tetragonal GaNi₂Ti₂(101) in P4₂/mnm (no spin) was studied in DFT-r2SCAN, where its specific surface energy equals 1.91 J/m^2.